Simulation summary

r²SCAN run on Ag substitutionals on Si sites at the (011) TB in C54 TiSi2, 0.88 solute atoms per square nanometre, a-axis shortest, c-axis longest (remark: not checked against measurements) finished: segregation energy relative to the equivalent site in bulk TiSi2 (negative if bound), most stable site = -0.37 eV